DFT results

## Ge–N bond cleavage in Ge(OH)₃-NHGe(OH)₃ (a cluster model of the oxidized germanium nitride surface) by F⁻ in aqueous solution, 3 further explicit waters, etchant at 1 mol/L, associative path
ωB97M-V/C-PCM//B3LYP-D4 results
remark: this method missed its lab check
ΔG(separated reactants → reactant complex) at 25 °C: 2.7 kJ mol⁻¹
activation free energy from the separated reactants to the first transition state (Ge–F bond formation) at 25 °C: 10.8 kJ mol⁻¹
ΔG(INT1, adduct) at 25 °C relative to separated reactants: -12.1 kJ mol⁻¹
ΔG of TS2 vs. separated reactants (H transfer, 25 °C): 36.5 kJ mol⁻¹
Gibbs free energy of the second intermediate (adduct) relative to the separated reactants at 25 °C: 9.0 kJ mol⁻¹
G_rel of the 3rd intermediate (adduct, T = 25 °C, zero at isolated reactants): 20.8 kJ mol⁻¹

## the aqueous oxidation of the Si-Si bond of SiH2(OH)-SiH2CH3 (a cluster model of carbon-doped silicon) by peracetic acid, 3 further explicit waters, etchant at 1 mol/L, multistep oxidation
LC-ωPBE-D3(BJ)/SMD//B3LYP-D4 results
remark: this method missed its lab check
ΔG(separated reactants → reactant complex) at 25 °C: 18.2 kJ mol⁻¹
ΔG(INT1, adduct) at 25 °C relative to separated reactants: 72.9 kJ mol⁻¹
Gibbs free energy of the second intermediate (adduct) relative to the separated reactants at 25 °C: 36.3 kJ mol⁻¹
Gibbs energy of the third transition state relative to the separated reactants (2 Si-O bonds form, Si-Si breaks and O-O breaks, 25 °C): 95.0 kJ/mol
Gibbs energy ΔG of the post-reactive complex relative to the reactants at infinite separation (25 °C): -524.3 kJ mol⁻¹

## aqueous Si(SiH₃)₂(OH)-SiH₃ + H₃O⁺ reaction (acid hydrolysis of the Si–Si bond in a cluster model of silicon), 3 further explicit waters, etchant at 1 mol/L, direct path with no adduct
LC-ωPBE-D3(BJ)/SMD//B3LYP-D4 results
remark: this method missed its lab check; probably too high, as the hydronium must stay beside the bond
ΔG(separated reactants → reactant complex) at 25 °C: 27.9 kJ mol⁻¹
Gibbs free energy of the transition state (Si–O formation, Si–Si cleavage and 3 H transfers) relative to the separated reactants at 25 °C: 174.2 kJ mol⁻¹
Gibbs energy ΔG of the post-reactive complex relative to the reactants at infinite separation (25 °C): -35.9 kJ mol⁻¹

## Si-C bond breaking by F⁻ in the water-solvated Si(CH₃)₂(OH)-CH₃ cluster model of a low-dielectric-constant organosilicate, 3 further explicit waters, etchant at 1 mol/L, direct path with no adduct
ωB97M-V/C-PCM//B3LYP-D4 results
remark: this method missed its lab check
ΔG(separated reactants → reactant complex) at 25 °C: 25.9 kJ mol⁻¹
Gibbs energy of the transition state relative to the separated reactants (Si-F forms, Si-C breaks and H transfer, 25 °C): 167.1 kJ/mol
Gibbs energy ΔG of the post-reactive complex relative to the reactants at infinite separation (25 °C): -59.5 kJ mol⁻¹

## the aqueous cleavage of the Si-N bond of Si(NH2)2F-NHSiH3 (a cluster model of silicon nitride) by H3PO4, no further explicit waters, etchant at 1 mol/L, associative path
ωB97M-V/C-PCM//B3LYP-D4 results
remark: this method missed its lab check
ΔG(separated reactants → reactant complex) at 25 °C: 7.4 kJ mol⁻¹
activation free energy from the separated reactants to the first transition state (Si–O bond formation) at 25 °C: 6.5 kJ mol⁻¹
ΔG(INT1, adduct) at 25 °C relative to separated reactants: -42.9 kJ mol⁻¹
ΔG of TS2 vs. separated reactants (H transfer, 25 °C): -21.8 kJ mol⁻¹
Gibbs free energy of the second intermediate (adduct) relative to the separated reactants at 25 °C: -37.4 kJ mol⁻¹
ΔG(separated reactants → Si-N cleavage TS3) at 25 °C: -8.1 kJ mol⁻¹

## H₂PO₄⁻-induced splitting of the Al–O bond in a water-solvated aluminum silicate cluster (Al(OH)₂(H₂O)-OSi(OH)₃), 3 further explicit waters, etchant at 1 mol/L, a path on which the metal first binds the new group
ωB97M-V/C-PCM//B3LYP-D4 results
remark: this method missed its lab check; includes the metal's uptake of water; the metal may hold too few waters; forms with a further bridge, which can be much lower, were left out
ΔG(separated reactants → reactant complex) at 25 °C: -34.1 kJ mol⁻¹
Gibbs free energy of the first transition state (Al-O bond formation and H transfer) relative to the separated reactants at 25 °C: -17.0 kJ mol⁻¹
Gibbs energy change at 25 °C from the separated reactants to the first intermediate (bond uncleaved, metal bearing a new group other than water): -79.1 kJ mol⁻¹
Gibbs free energy of the second intermediate (bond intact, new non-water ligand on the metal) relative to the separated reactants at 25 °C: -28.7 kJ mol⁻¹
ΔG(separated reactants → Al-O cleavage TS3) at 25 °C: -23.2 kJ mol⁻¹
Gibbs energy ΔG of the post-reactive complex relative to the reactants at infinite separation (25 °C): -59.1 kJ mol⁻¹

## In-P hydrolysis step in acidic wet etching of InP (modeled by the In(OH)₂(H₂O)-PH₂ cluster) with aqueous H₃O⁺, 3 further explicit waters, etchant at 1 mol/L, hydrolysis
PBE0-D3(BJ)/SMD//B3LYP-D4 results
remark: this method missed its lab check; includes the metal's uptake of water; the metal may hold too few waters
ΔG(separated reactants → reactant complex) at 25 °C: -35.7 kJ mol⁻¹
TS1 Gibbs energy minus the sum of the isolated reactant Gibbs energies (H transfer, T = 25 °C): 44.5 kJ mol⁻¹
Gibbs energy of the reaction intermediate referenced to the infinitely separated reactants (bond still intact, nothing newly coordinated to the metal except water, 25 °C): 4.0 kJ mol⁻¹
Gibbs free energy change ΔG on going from the separated reactants to the second TS (In–P scission) at 25 °C: 22.4 kJ mol⁻¹
Gibbs energy ΔG of the post-reactive complex relative to the reactants at infinite separation (25 °C): 13.8 kJ mol⁻¹

## Ge–O hydrolysis of SiGe oxide by liquid water (cluster model: Ge(OH)₂F-OSiH₃), 3 further explicit waters, in pure water, associative path
ωB97M-V/SMD//B3LYP-D4 results
remark: this method missed its lab check
ΔG(separated reactants → reactant complex) at 25 °C: 11.9 kJ mol⁻¹
activation free energy from the separated reactants to the first transition state (Ge–O bond formation) at 25 °C: 18.0 kJ mol⁻¹
ΔG(INT1, adduct) at 25 °C relative to separated reactants: -3.0 kJ mol⁻¹
Gibbs free energy of the second intermediate (adduct) relative to the separated reactants at 25 °C: 17.3 kJ mol⁻¹
G_rel of the 3rd intermediate (adduct, T = 25 °C, zero at isolated reactants): 16.1 kJ mol⁻¹
relative Gibbs energy of TS4 (Ge-O bond breaking, 25 °C, separated reactants set to zero): 25.0 kJ mol⁻¹

## HCl-mediated Ga–N bond scission in the GaN model cluster GaCl₂(H₂O)-NH₂ in water, 3 further explicit waters, etchant at 1 mol/L, its parts already together, a path on which the metal first binds the new group
ωB97M-V/SMD//B3LYP-D4 results
remark: this method missed its lab check; includes the metal's uptake of water; the metal may hold too few waters
ΔG(separated reactants → reactant complex) at 25 °C: -6.9 kJ mol⁻¹
activation free energy from the separated reactants to the first transition state (Ga–Cl bond formation) at 25 °C: 14.6 kJ mol⁻¹
Gibbs free energy of the intermediate (bond intact, new non-water ligand on the metal) relative to the separated reactants at 25 °C: -14.2 kJ mol⁻¹
G_rel of transition state 2 (H transfer and Ga–N bond rupture, 25 °C, zero at the isolated reactants): 35.4 kJ mol⁻¹
Gibbs energy ΔG of the post-reactive complex relative to the reactants at infinite separation (25 °C): -29.6 kJ mol⁻¹

## Si-H bond oxidation by aqueous HO₂⁻ (SiGe cluster model SiH₂(GeH₃)-H), 3 further explicit waters, etchant at 1 mol/L, multistep oxidation
PBE0-D3(BJ)/SMD//B3LYP-D4 results
remark: this method missed its lab check
ΔG(separated reactants → reactant complex) at 25 °C: 18.2 kJ mol⁻¹
activation free energy from the separated reactants to the first transition state (Si–O bond formation) at 25 °C: 34.7 kJ mol⁻¹
Gibbs energy of the addition intermediate at 25 °C measured from the isolated reactants: 13.0 kJ mol⁻¹
G_rel of TS2 (H–O formation + Si–H scission + O–O scission + H transfer, 25 °C, zero at isolated reactants): 68.8 kJ mol⁻¹
Gibbs energy ΔG of the post-reactive complex relative to the reactants at infinite separation (25 °C): -414.8 kJ mol⁻¹

## Si-O bond breaking by F⁻ in the water-solvated Si(CH₃)₂(OH)-OH cluster model of a low-dielectric-constant organosilicate, 3 further explicit waters, etchant at 1 mol/L, associative path
r2SCAN-D4/SMD//B3LYP-D4 results
remark: this method missed its lab check
ΔG(separated reactants → reactant complex) at 25 °C: 15.7 kJ mol⁻¹
activation free energy from the separated reactants to the first transition state (Si–F bond formation) at 25 °C: 76.1 kJ mol⁻¹
Gibbs energy of the addition intermediate at 25 °C measured from the isolated reactants: 60.9 kJ mol⁻¹
Gibbs free energy change ΔG on going from the separated reactants to the second TS (Si–O scission) at 25 °C: 86.4 kJ mol⁻¹
Gibbs energy ΔG of the post-reactive complex relative to the reactants at infinite separation (25 °C): 24.5 kJ mol⁻¹

## Si(CH₃)(OH)₂–NHSiH₃ + H2O (aqueous Si–N cleavage, SiCN cluster model), 3 further explicit waters, in pure water, associative path
ωB97M-V/SMD//B3LYP-D4 results
remark: this method missed its lab check
ΔG(separated reactants → reactant complex) at 25 °C: 18.3 kJ mol⁻¹
Gibbs energy of the addition intermediate at 25 °C measured from the isolated reactants: 99.3 kJ mol⁻¹
Gibbs energy ΔG of the post-reactive complex relative to the reactants at infinite separation (25 °C): -16.5 kJ mol⁻¹